DFT results

Calculations on an O atom (bonded to 4 In at 2.08 to 2.28 Å) in non-crystalline In–Ga–Zn oxide with [In]:[Ga]:[Zn] = 10:1:1 (defect-free, melt-quenched sample 7) with r²SCAN with semicore states (remark: such values missed their lab check; a learned potential made the glass) yield a ¹⁷O quadrupole coupling constant (C_Q) of -1.37 MHz.